compound & space group & case & theory & remark & result \\
\hline
Pt2ZnSe3 & P-3m1 & - & PET-OMat-S (machine-learned potential) & - & volume per atom 20.2 Å³/atom \\
CaMnO3 & Pnma & spins alternating (010) planes & DFT (r2SCAN) & - & volume per atom 10.3 Å³/atom \\
Sc$_2$CuO$_4$ (scandium copper oxide) & R3m & - & DFT-PBEsol & - & calculated density 4.368 g/cm³; nearest-neighbor distance averaged over all atoms 1.994 Å; a-axis lattice constant 3.436 Å; lattice constant c 24.25 Å; mean distance d$_{avg}$ of the 4 nearest atoms from the Cu site 1.976 Å \\
Ga3B2P3Sb2 & R3m & at 4 GPa & DFT-PBE & - & electronic density of states near the Fermi level (within about 0.2 eV) 0.117 states/eV per atom \\
CuPt-ordered Ga$_{0.5}$Al$_{0.5}$As & R3m & - & GFN1-xTB (tight binding) & - & bulk modulus 51 GPa \\
half-Heusler MgCuBi & F$\bar{4}$3m & - & DFT (r2SCAN) & - & volume per atom 21.4 Å³/atom \\
Cd$_3$MgZn$_2$O$_6$ (cadmium magnesium zinc oxide) & P31m & - & DFT (r2SCAN) & - & CBM effective mass 0.17 m_e \\
PbAl$_2$SnO$_6$ (lead aluminum tin oxide) & I$\bar{4}$2m & - & DFT (r2SCAN) & doubtful & directionally averaged hole effective mass (harmonic mean) 0.804 m_e \\